According to MACE-MPA-0 (machine-learned potential), CdPdPtSc [I-4m2, tetragonal] has a formation enthalpy of -0.82 eV per atom.
At the HSE06 level, WMoB<sub>2</sub>O<sub>8</sub> [P-4, tetragonal] (superlattice with 1/1 periodicity) (remark: doubtful: it includes the strain energy of another functional's geometry) shows a formation enthalpy of -2.00 eV per atom.
According to RPA@r2SCAN, rutile NbO2 [P42/mnm] has a formation enthalpy of -2.62 eV per atom. Experimentally, it has a formation enthalpy of -797 kJ/mol (rutile type).
According to PET-MAD-S 1.6 (machine-learned potential), MoWSiGe3 [Amm2] (1 + 1 superlattice) has a formation enthalpy of -0.06 eV per atom.
At the LDA level, NiAs-type AlAs [P6<sub>3</sub>/mmc, hexagonal] shows a formation enthalpy of -0.29 eV per atom. In experiments on AlAs (F-43m), the formation enthalpy is -27.8 kcal/mol (298 K).
According to MACE-MPA-0 (machine-learned potential), Ga<sub>4</sub>AsPSb<sub>2</sub> [R-3m, rhombohedral] (superlattice with 2/2 periodicity) has a formation enthalpy of -0.02 eV per atom.
At the PBEsol level, W<sub>3</sub>Mo [Immm, orthorhombic] shows a formation enthalpy of -0.01 eV per atom.
At the PET-OMat-S (machine-learned potential) level, AuB<sub>2</sub> [P6/mmm, hexagonal] shows a formation enthalpy of 0.64 eV per atom.
According to r2SCAN+SOC, AlInTiHf [P4mm, tetragonal] has a formation enthalpy of -0.34 eV per atom.
According to LDA, Cd4MgHgSe4Te2 [Pmm2] (1 + 1 superlattice) (remark: doubtful: it includes the strain energy of another functional's geometry) has a formation enthalpy of -0.50 eV per atom.
At the PBEsol level, Ag<sub>2</sub>YbLiP<sub>2</sub> [P-3m1, trigonal] shows a formation enthalpy of -0.62 eV per atom.
According to SevenNet-l3i5 (machine-learned potential), AgCuTh<sub>2</sub>AsPO<sub>2</sub> [Pmm2, orthorhombic] (superlattice with 1/1 periodicity) has a formation enthalpy of -1.89 eV per atom.
According to HSE06, LiTaO2 [P63/mmc] has a formation enthalpy of -2.50 eV per atom.
At the PBEsol level, CuIr<sub>2</sub>Co<sub>2</sub>Fe<sub>3</sub> [P4/mmm, tetragonal] (superlattice with 2/2 periodicity) shows a formation enthalpy of 0.06 eV per atom.
According to r2SCAN, In<sub>2</sub>AsP [P4/mmm, tetragonal] (superlattice with 1/1 periodicity) has a formation enthalpy of -0.11 eV per atom.
According to PET-OMat-S (machine-learned potential), Ba2PtCu [R3m] has a formation enthalpy of -0.44 eV per atom.